Simulation summary

[HSE06] PbSn4Te5 (I4/mmm, No. 139): calculated smallest direct gap = 0.200 eV
[HSE06@PBE] Ba3SrTe4 (Pm-3m, No. 221), -2% uniaxial strain along [110]: calculated smallest direct gap = 2.089 eV